[r2SCAN] MgSe [P42/mnm]: calculated density = 3.13 g/cm³, ΔE vs. competing phases = 30 meV atom⁻¹, atomization energy per atom = 3.56 eV per atom; vs lab value: MgSe (phase not stated): cohesive energy 662 kJ/mol (heats of formation); MgSe (rock salt, Fm-3m): density 4.2 g/cm³
[r2SCAN] intermetallic Ta4Zn11 [I4/mmm, tetragonal], non-spin-polarized: calculated density = 10.33 g/cm³, atomization energy per atom = 3.15 eV per atom, N(EF) = 0.494 per eV per atom
[r2SCAN] intermetallic Sc4Pt6Ga7 [Im-3m, cubic]: calculated density = 10.71 g/cm³, atomization energy per atom = 4.94 eV per atom, N(EF) = 0.718 per eV per atom
[r²SCAN+rVV10] Pb2BrCl3 [Pmn21, orthorhombic]: calculated density = 6.05 g/cm³, ΔE vs. competing phases = 26 meV atom⁻¹, atomization energy per atom = 3.28 eV per atom
[r²SCAN+rVV10] cesium molybdenum bromide Cs2MoBr6 [I4/mmm, tetragonal]: calculated density = 4.63 g/cm³, ΔE vs. competing phases = -52 meV atom⁻¹, atomization energy per atom = 3.22 eV per atom
[PBE] cobalt scandium tantalum oxide CoScTaO5 [Cmc21, orthorhombic]: calculated density = 5.88 g/cm³, ΔE vs. competing phases = 98 meV atom⁻¹, atomization energy per atom = 6.63 eV per atom
[r2SCAN] barium zinc fluoride Ba3Zn2F10 [I4/mmm, tetragonal], non-spin-polarized: calculated density = 5.13 g/cm³, atomization energy per atom = 4.70 eV per atom
[r²SCAN+rVV10] AgHgSBr [Pmma, orthorhombic]: calculated density = 6.61 g/cm³, ΔE vs. competing phases = 9 meV atom⁻¹, atomization energy per atom = 2.47 eV per atom; vs lab value: AgHgSBr (orthorhombic): density 6.59 g/cm³ (X-ray density)
[r2SCAN] lithium copper gallium phosphide Li2CuGaP2 [I-42d, tetragonal]: calculated density = 3.89 g/cm³, ΔE vs. competing phases = 40 meV atom⁻¹, atomization energy per atom = 3.34 eV per atom
[r2SCAN] cadmium cobalt sulfide CdCo3S4 [P-43m, cubic]: calculated density = 4.38 g/cm³, ΔE vs. competing phases = 48 meV atom⁻¹, atomization energy per atom = 3.92 eV per atom
[r2SCAN] strontium palladium germanide SrPd3Ge2 [P6/mmm, hexagonal]: calculated density = 8.11 g/cm³, atomization energy per atom = 4.30 eV per atom, N(EF) = 0.46 per eV per atom
[r2SCAN] U3O6F [P-1]: calculated density = 11.09 g/cm³, ΔE vs. competing phases = 13 meV atom⁻¹, atomization energy per atom = 7.08 eV per atom
[r2SCAN] Ca3B2N4 [C2/m, monoclinic]: calculated density = 2.68 g/cm³, atomization energy per atom = 5.47 eV per atom; vs lab value: Ca3B2N4 (β, cubic, Im-3m): density 2.511 g/cm³ (calculated from X-ray cell)
[r²SCAN+rVV10] Gd2NCl2 [P-3m1, trigonal]: calculated density = 6.28 g/cm³, ΔE vs. competing phases = -10 meV atom⁻¹, atomization energy per atom = 5.45 eV per atom, N(EF) = 0.24 per eV per atom
[r2SCAN] Ni3Fe2Te2O12 [P1, triclinic]: calculated density = 5.95 g/cm³, atomization energy per atom = 4.48 eV per atom
[r2SCAN] cubic calcium fluoride: calculated density = 3.22 g/cm³, atomization energy per atom = 5.53 eV per atom; vs lab value: density 3.18 g/cm³ (CaF2 type), cohesive energy 1548 kJ/mol